An In atom (neighbours O at 2.13, 2.14, 2.15, 2.16 and 2.25 Å; nearest metal In at 3.18 Å; 4.89 Å from the defect) at an O vacancy with one H 2.7 Å away (charge 0; as H on metal; the missing O was bonded to 1 In, 1 Ga and 1 Zn; the metals nearest to the vacant site are In at 2.0 Å, Zn at 2.1 Å, Zn at 2.3 Å, Zn at 3.1 Å and In at 3.2 Å) in amorphous InGaZnO₄ was studied in r²SCAN (remark: not checked against measurements; a learned potential made the glass; the structure isn't a minimum in HSE06; it may ionize in a larger cell; this method's Ga and In couplings were 30 to 70% too small in two measured radicals; the isotropic part lacks core polarization; this form is never the stable one in HSE06), where its isotropic ¹¹⁵In hyperfine coupling equals 306 MHz, its principal ¹¹⁵In hyperfine value (smallest in size) equals 302 MHz, its principal ¹¹⁵In hyperfine value (middle in size) equals 302 MHz and its principal ¹¹⁵In hyperfine value (largest in size) equals 312 MHz.